At the SevenNet-l3i5 (machine-learned potential) level, HgCd3S3Te (R3m) shows a G$_{VRH}$ of 13.25 GPa, a Young's modulus E in the Hill approximation of 36.27 GPa, a second-order elastic constant C$_{11}$ of 65.71 GPa, a second-order elastic constant C$_{12}$ of 36.41 GPa, a second-order elastic constant C$_{13}$ of 34.02 GPa and a second-order elastic constant C$_{33}$ of 75.97 GPa.
At the r2SCAN+rVV10 level, RuPtNiAl3 (P4mm) shows a ρλ figure of merit for c-axis transport of 33.05 10⁻¹⁶ Ω m².
According to r2SCAN, CuMoV$_{2}$ (No. 123) has a V/N of 13.4 Å3/atom.
According to Stillinger-Weber (force field), ZnCd$_{4}$Te$_{5}$ (No. 119) has a second-order elastic constant C$_{44}$ of 22.28 GPa, a Poisson's ratio from the Hill-averaged bulk and shear moduli of 0.307, a longitudinal sound speed in the polycrystalline material of 3.484 km s⁻¹, a transverse elastic wave velocity in the polycrystal of 1.839 km s⁻¹ and a Debye temperature (elastic) of 191.3 K.
At the r2SCAN level, AlTi$_{2}$ZrB (No. 123) shows a V/N of 16.9 Å3/atom.
According to Stillinger-Weber (force field), Cd$_{5}$SSe$_{3}$Te (No. 160) has a V/N of 28.2 Å3/atom.
According to LAK, Al$_{4}$IrRh$_{3}$ (No. 123) has a V/N of 13.6 Å3/atom.
According to HSE06, SrRuFeB2 (I-4m2) has a total magnetic moment per atom of 0.40 μ_B/atom.
At the HSE06 level, TiPd3Si8 (Pm-3m) shows a theoretical bandgap energy of 0.00 eV.
At the r2SCAN level, V$_{2}$Nb$_{2}$TiN$_{5}$ (No. 156) shows a V/N of 9.7 Å3/atom.
At the WC level, Mo$_{2}$HfN (No. 129) (remark: doubtful: it includes the strain energy of another functional's geometry) shows a formation energy from the elements of -1.07 eV atom⁻¹.
According to PET-OMAD-S (machine-learned potential), Au$_{2}$RbCs (No. 123) has a V/N of 34.3 Å3/atom.
At the r2SCAN+rVV10 level, Hf$_{6}$TeSe$_{3}$ (No. 38) (remark: doubtful: it includes the strain energy of another functional's geometry) shows an energy of mixing ΔE$_{mix}$ (reference states: Hf$_{3}$Te$_{2}$ and Hf$_{3}$Se$_{2}$, both in space group I4/mmm) of 8.081 meV atom⁻¹.
According to RPA@r2SCAN, tungsten diboride (No. 59) has a formation energy from the elements of -0.34 eV atom⁻¹.
According to PBEsol, Ti4TaCo3 (P4/mmm) has a bulk modulus of 185 GPa.
At the revTPSS level, AuCuTe$_{2}$ (No. 156) shows a formation energy from the elements of 0.16 eV atom⁻¹.